- NaPuAs₂O₇ [P1]: r2SCAN+U cell volume per atom 15 Å^3/atom
- Ti2Zn2GaAl [P-6m2]: r2SCAN ΔHf -0.4 eV/atom